TiMo2Al [F-43m, cubic] by PBEsol -> lowest zone-center optical phonon frequency (negative if imaginary) 155.2 cm-1
NiCu3Ag3Zn [Amm2, orthorhombic] by r²SCAN -> crystal density 9.594 g/cm³, average nearest-neighbor distance ⟨dNN⟩ 2.609 angstrom, unit-cell parameter a 3.634 angstrom, length of lattice vector b 7.817 angstrom, unit-cell parameter c 7.778 angstrom, average bond length from Cu to its 12 closest atoms 2.678 angstrom
TiTaMo3 [Fmm2] by N12 (remark: doubtful: it includes the strain energy of another functional's geometry) -> formation energy -0.07 eV atom⁻¹
Ta3Mo [Imma, orthorhombic] by r²SCAN -> volume per atom 17.4 A^3/atom
(100)-oriented BaPb2F5I surface [P4/nmm, tetragonal], 6.0 Å film by HISS -> VBM depth below vacuum 7.55 eV
(010)-oriented In2MnZr2S6 surface [C2/m, monoclinic], 10.9 Å film by PBEsol (remark: not the ground state) -> VBM depth below vacuum 4.97 eV
Ni3Cu5In4 [P-3m1], (10-10) surface, 7.4 Å film by HSE06 -> calculated bandgap 0.00 eV
LiMnZrS4 [Imma] by PBEsol -> magnetic moment 0.54 μ_B/atom
Ta2CrB2 [P4/mbm, tetragonal], gallium on the boron site (Ga_B), 1 in 12 by r2SCAN-L -> density of states within about 0.4 eV of the Fermi energy 0.298 states/eV per atom
Ba4TeSI2 [Cmmm, orthorhombic] by r²SCAN -> density of states within about 0.4 eV of the Fermi energy 0.384 states/eV per atom
Ag2CuPO4 [P1], neutral Ag vacancy (5-fold site), 32-atom cell by r²SCAN -> average outward displacement of the defect's nearest neighbors 0.009 angstrom, maximum host-atom displacement Δr_max 0.197 angstrom
NbMoCo4 [P-3m1, trigonal] by LDA+SOC -> density of states within about 0.4 eV of the Fermi energy 1.544 states/eV per atom
RhCo3Sb12 [R-3, rhombohedral], arsenic on the antimony site (As_Sb) (next to 1 Co, 1 Rh and 2 Sb), 1 in 24 by HSE06 -> calculated width of the largest electronic gap close to EF 0.406 eV, calculated E_LUMO − E_HOMO 0.406 eV
La6As2S [C2/m, monoclinic] by r²SCAN -> volume per atom 30.7 A^3/atom
SrCo3Rh2P2 [Cm, monoclinic] by PET-OMat-S (machine-learned potential) -> formation energy -0.52 eV atom⁻¹
K2B2S7 [P-1, triclinic], neutral sulfur vacancy defect (Vac_S) (site 2 of 4), 44-atom cell by HSE06 -> calculated width of the largest electronic gap close to EF 3.482 eV, calculated E_LUMO − E_HOMO 3.482 eV
TaMoS3Te [Pm, monoclinic], arsenic on the sulfur site (As_S) (site 1 of 6), 1 in 12 by rVV10 -> substitution energy 1.81 eV
Al4Se3S2 [C2/m, monoclinic] by r²SCAN -> volume per atom 19.6 A^3/atom
anti-CdI2-type Ti2O [P-3m1], P substituting for O, 1 in 9 by GFN1-xTB (tight binding) -> density of states within about 0.4 eV of the Fermi energy 2.826 states/eV per atom
ZrTi3Se8 [R-3m], sheet, 1 layer by r2SCAN+D3(BJ) -> formation energy -1.26 eV atom⁻¹
KGeTe3 [P-1, triclinic] by PBEsol (remark: without LO-TO splitting) -> top zone-centre optical mode 236 cm-1
TaMn, film, in (110) orientation,, about 13 Å thick, with Fe for the outermost Mn by PBEsol -> density of states within about 0.2 eV of the Fermi energy 0.609 states/eV per atom
magnesium oxide [Fm-3m, cubic], rhodium on the magnesium site (Rh_Mg), 1 in 27 by DD-r2SCANH -> calculated E_LUMO − E_HOMO 4.809 eV, cell spin magnetic moment 1 μ_B, maximum spin magnetic moment on a single atom 0.778 μ_B
Pb6Se5S [P-62m] by MACE-MPA-0 (machine-learned potential) -> largest normal-mode wavenumber at the simulation cell's Brillouin-zone center 154.7 cm-1, energy relative to the composition-weighted average of PbS and PbSe in their P63/mmc forms -0.802 meV/atom
V2HfTa2C5 [R3m, rhombohedral], nitrogen on the carbon site (N_C) (next to 3 Hf and 3 Ta), 1 in 20 by OFR2 -> density of states within about 0.4 eV of the Fermi energy 0.398 states/eV per atom
Sc2InS, film, in (11-20) orientation,, about 9 Å thick (on the ordered crystal's own axes), with Te for the outermost S by r²SCAN -> density of states within about 0.2 eV of the Fermi energy 0.695 states/eV per atom
anti-rutile dititanium nitride by PBEsol -> density of states within about 0.4 eV of the Fermi energy 0.507 states/eV per atom
Pd6BiO8 [Fm-3m, cubic], neutral palladium vacancy defect (Vac_Pd), 30-atom cell, from the pure elements by HSE06 (remark: doubtful: it includes the strain energy of another functional's geometry) -> energy of formation 1.76 eV
(001)-oriented barium sulfate surface [Pnma, orthorhombic], 10.7 Å film by HSE12 (remark: doubtful: it includes the strain energy of another functional's geometry) -> surface energy 0.35 J/m²
(101)-oriented cobalt digermanide surface [I4/mcm, tetragonal], 7.5 Å film by HSEsol (remark: doubtful: it includes the strain energy of another functional's geometry) -> surface energy 1.22 J/m²
Rb4ZnCdPbSn [Cm] by LDA (remark: doubtful: the gap is so narrow that the bands may be inverted) -> directionally averaged hole effective mass (harmonic mean) 0.801 mₑ
wurtzite-stannite Cu2HgGeS4 [Pmn21], Cl substituting for S (site 3 of 3), 1 in 16 by HSE06 (remark: doubtful) -> calculated width of the largest electronic gap close to EF 0.574 eV [observed: undoped Cu2HgGeS4 (high-temperature orthorhombic, Pmn21): band gap = 1.6 eV]